DFT results

[DD-PBE0 on HSE06 geometries] diamond cubic Si, substitutional Re dopant (Re_Si), charge +1, spin 1, about Td symmetry, nucleus: Si with 3 Si at 2.37 Å and 1 Re at 2.41 Å, 2.41 Å from the atom with the most spin, mean of 4 alike (remark: the isotropic part lacks core polarization): ²⁹Si isotropic hyperfine coupling constant = 24.2 MHz, ²⁹Si anisotropic HFCC A_aniso (A∥ = A_iso + 2A_aniso) = 1.00 MHz
[r2SCAN on HSE06 geometries] low quartz (SiO₂), Al–C defect pair (Al_Si–C_Si), charge +1, spin 1, about C1 symmetry, nucleus: Si with 4 O at 1.60 to 1.66 Å, 1.66 Å from the atom with the most spin (remark: the isotropic part lacks core polarization): ²⁹Si isotropic hyperfine coupling constant = 19.9 MHz, ²⁹Si anisotropic HFCC A_aniso (A∥ = A_iso + 2A_aniso) = -0.31 MHz
[r2SCAN on HSE06 geometries] 4H-SiC, B interstitial (Bᵢ), 4H polytype, charge 0, spin 1/2, about Cs symmetry, nucleus: Si with 3 C at 1.86 to 1.89 Å and 1 B at 1.90 Å, 2.57 Å from the atom with the most spin (remark: this charge is never the stable one; the isotropic part lacks core polarization): ²⁹Si isotropic hyperfine coupling constant = -151 MHz, ²⁹Si anisotropic HFCC A_aniso (A∥ = A_iso + 2A_aniso) = -11.9 MHz
[HSE06 hybrid DFT] β-Si₃N₄, Si–vacancy defect pair (Si_N–v_N), charge -3, spin 1/2, on the N site with 3 Si at a mean 1.74 Å and the N site with 3 Si at a mean 1.74 Å, about C1 symmetry, nucleus: Si with 3 N at 1.85 to 1.90 Å and 1 Si at 2.34 Å, with the most spin (remark: the isotropic part lacks core polarization): ²⁹Si isotropic hyperfine coupling constant = -334 MHz, ²⁹Si anisotropic HFCC A_aniso (A∥ = A_iso + 2A_aniso) = -17.3 MHz